Calculated properties

Ag₂SO₄ (space group Fd-3m) | r²SCAN | distance to the next valence band: 0.00 eV
CsSeO₂F (space group P2₁/m) | r2SCAN+rVV10 | distance to the next valence band: 0.08 eV
NaLaC₂O₆ (space group Pmc2₁) | r²SCAN | distance to the next valence band: 0.00 eV
ordered Hf₀.₂₅Zr₀.₇₅O₂ (space group P1) | r²SCAN | distance to the next valence band: 0.07 eV
Rb7NaZn2O6 (space group P-1) | r²SCAN | distance to the next valence band: 0.00 eV
HgNaAs (space group Fddd) | r2SCAN+rVV10 | distance to the next valence band: 0.00 eV
Ti₂HfS₆ (space group P-31m) | r2SCAN+rVV10 | distance to the next valence band: 0.00 eV
Sc₂CaPo₄ (space group P2/m) | r2SCAN+rVV10 | distance to the next valence band: 0.01 eV
InScMgCl₆ (space group P-31c) | r2SCAN+rVV10 | distance to the next valence band: 0.54 eV
C₂₀H₁₃ClO₂S (space group P-1) | r2SCAN+rVV10 | distance to the next valence band: 0.13 eV
Sr2Mg2P3 (space group C2/m) | r²SCAN | distance to the next valence band: 0.49 eV
RbSrSiO₄H (space group P2₁) | r²SCAN | distance to the next valence band: 0.00 eV
Rb5GaBr6 (space group C2/m) | r2SCAN+rVV10 | distance to the next valence band: 0.88 eV
Ba3PdAl10O20 (space group C2/m) | r²SCAN | distance to the next valence band: 0.37 eV
C₁₂H₂₀N₂O (space group P2₁) | r2SCAN+rVV10 | distance to the next valence band: 0.02 eV
Cs2PdClF3 (space group Amm2) | r²SCAN | distance to the next valence band: 0.12 eV